## Si2CGe (R3m), (11-20) surface, 10.1 Å film
PBEsol results
remark: doubtful: the cells may differ in a second way, such as a distortion that only some of them made, so their differences needn't come from the stated change
mean distance to the nearest neighbour: 2.012 Å

## Ag2In (#160), (11-20) surface plane, t_film = 7.6 Å
LDA results
mean distance to the nearest neighbour: 2.753 Å
distance between the film's outermost nuclei: 6.519 Å
shortest distance between two atoms: 2.723 Å

## InAg3 (#139), (100) surface plane, t_film = 6.3 Å
PBE results
mean distance to the nearest neighbour: 2.937 Å
distance between the film's outermost nuclei: 4.586 Å
shortest distance between two atoms: 2.909 Å

## BiTeCl (bismuth tellurochloride) (#186), two-dimensional crystal, 2 ML
PBE+D3(BJ) results
mean distance to the nearest neighbour: 2.967 Å
height between the outermost atoms: 9.697 Å
mean spacing of the layers: 6.292 Å

## RbKCl2 (P4/mmm), (110) surface, 13.1 Å film
PBE results
mean distance to the nearest neighbour: 3.219 Å
distance between the film's outermost nuclei: 9.967 Å
shortest distance between two atoms: 3.152 Å

## ordered Zr0.5Hf0.5N (#123), (110) surface plane, t_film = 6.8 Å
PBEsol results
mean distance to the nearest neighbour: 2.199 Å
distance between the film's outermost nuclei: 4.752 Å
shortest distance between two atoms: 2.119 Å

## Ta3CN2 (Amm2), (010) surface, 18.3 Å film
PBEsol results
mean distance to the nearest neighbour: 2.065 Å
distance between the film's outermost nuclei: 17.35 Å
shortest distance between two atoms: 1.979 Å

## TiVC2 (P4/mmm), (110) surface, 12.6 Å film
PBEsol results
mean distance to the nearest neighbour: 2.051 Å
distance between the film's outermost nuclei: 10.61 Å
shortest distance between two atoms: 1.922 Å

## W2MoReSeS7, two-dimensional crystal
PBEsol results
mean distance to the nearest neighbour: 2.398 Å
height between the outermost atoms: 3.287 Å
lattice constant a: 3.179 Å
lattice constant b: 10.91 Å
mean distance from S to its 3 nearest neighbours: 2.393 Å
mean distance from Se to its 3 nearest neighbours: 2.521 Å

## RbKS3 (Cmc21), (100) surface, 14.7 Å film
r²SCAN results
mean distance to the nearest neighbour: 2.525 Å
distance between the film's outermost nuclei: 14.44 Å
shortest distance between two atoms: 2.057 Å

## InI (indium(I) iodide) (#63), (001) surface plane, t_film = 7.0 Å
PBEsol results
mean distance to the nearest neighbour: 3.206 Å
distance between the film's outermost nuclei: 4.558 Å
shortest distance between two atoms: 3.074 Å

## cotunnite-type barium chloride, (010) surface plane, t_film = 4.7 Å
PBEsol results
mean distance to the nearest neighbour: 3.016 Å
distance between the film's outermost nuclei: 3.068 Å
shortest distance between two atoms: 3.015 Å

## TiCo2Al (#123), (110) surface plane, t_film = 4.1 Å
PBEsol results
mean distance to the nearest neighbour: 2.394 Å
distance between the film's outermost nuclei: 2.394 Å
shortest distance between two atoms: 2.374 Å

## KNa2Cl3 (Immm), (010) surface, 14.8 Å film
PBEsol results
mean distance to the nearest neighbour: 2.837 Å
distance between the film's outermost nuclei: 12.03 Å
shortest distance between two atoms: 2.776 Å

## HfIrSi2 (#31), (100) surface plane, t_film = 6.1 Å
PBE results
mean distance to the nearest neighbour: 2.512 Å
distance between the film's outermost nuclei: 4.399 Å
shortest distance between two atoms: 2.356 Å

## cubic magnesium germanide, (311) surface plane, t_film = 17.3 Å
r²SCAN results
mean distance to the nearest neighbour: 2.650 Å
distance between the film's outermost nuclei: 15.79 Å
shortest distance between two atoms: 2.470 Å

## Pt3NiSi4 (#11), (010) surface plane, t_film = 5.3 Å
r²SCAN results
mean distance to the nearest neighbour: 2.315 Å
distance between the film's outermost nuclei: 3.539 Å
shortest distance between two atoms: 2.213 Å

## ordered GeSe0.5Te0.5 (#11), two-dimensional crystal, 2 ML
rev-vdW-DF2 results
mean distance to the nearest neighbour: 2.687 Å
height between the outermost atoms: 20.55 Å

## W4S3O5 (#8), two-dimensional crystal, 1 layer thick
PBE+D3(BJ) results
mean distance to the nearest neighbour: 2.126 Å
height between the outermost atoms: 3.402 Å
lattice constant a: 5.891 Å
lattice constant b: 10.12 Å

## TiCoNiSi6 (I4mm), (100) surface, 7.3 Å film
PBE results
mean distance to the nearest neighbour: 2.351 Å
distance between the film's outermost nuclei: 5.831 Å
shortest distance between two atoms: 2.241 Å

## LaY3O6 (#156), (11-20) surface plane, t_film = 3.7 Å
r²SCAN results
mean distance to the nearest neighbour: 2.141 Å
distance between the film's outermost nuclei: 2.272 Å
shortest distance between two atoms: 2.093 Å

## B2NP (#160), (11-20) surface plane, t_film = 7.3 Å
PBE results
mean distance to the nearest neighbour: 1.636 Å
distance between the film's outermost nuclei: 6.632 Å
shortest distance between two atoms: 1.480 Å

## Ni6Ge2P (#189), (10-10) surface plane, t_film = 10.6 Å
PBEsol results
mean distance to the nearest neighbour: 2.264 Å
distance between the film's outermost nuclei: 9.027 Å
shortest distance between two atoms: 2.173 Å

## CaAl2Si2-type BaCd2As2 (#164), (10-11) surface plane, t_film = 10.6 Å
PBE results
mean distance to the nearest neighbour: 2.834 Å
distance between the film's outermost nuclei: 8.002 Å
shortest distance between two atoms: 2.656 Å

## Ta2O5 (tantalum pentoxide) (#59), (010) surface plane, t_film = 13.1 Å
PBE results
mean distance to the nearest neighbour: 1.916 Å
distance between the film's outermost nuclei: 11.06 Å
shortest distance between two atoms: 1.866 Å

## NiFe (R-3m), (10-11) surface, 8.5 Å film
PBEsol results
mean distance to the nearest neighbour: 2.418 Å
distance between the film's outermost nuclei: 7.766 Å
shortest distance between two atoms: 2.410 Å

## CoPtGe2 (#31), (100) surface plane, t_film = 5.4 Å
PBE results
mean distance to the nearest neighbour: 2.381 Å
distance between the film's outermost nuclei: 3.644 Å
shortest distance between two atoms: 2.326 Å

## Sc2Sb2SeTe5 (Cm), (010) surface, 4.0 Å film
PBEsol results
mean distance to the nearest neighbour: 2.713 Å
distance between the film's outermost nuclei: 3.828 Å
shortest distance between two atoms: 2.567 Å

## D023 zirconium trialuminide, (100) surface plane, t_film = 4.0 Å
PBEsol results
mean distance to the nearest neighbour: 2.719 Å
distance between the film's outermost nuclei: 2.979 Å
shortest distance between two atoms: 2.597 Å

## CdZn2S2Se (Imm2), (100) surface, 4.0 Å film
PBE results
mean distance to the nearest neighbour: 2.323 Å
distance between the film's outermost nuclei: 4.393 Å
shortest distance between two atoms: 2.259 Å

## NbSiC2 (#160), (11-20) surface plane, t_film = 9.6 Å
PBE results
mean distance to the nearest neighbour: 1.916 Å
distance between the film's outermost nuclei: 8.171 Å
shortest distance between two atoms: 1.815 Å

## fluorite-type strontium fluoride, (311) surface plane, t_film = 10.4 Å
PBEsol results
mean distance to the nearest neighbour: 2.356 Å
distance between the film's outermost nuclei: 9.398 Å
shortest distance between two atoms: 2.244 Å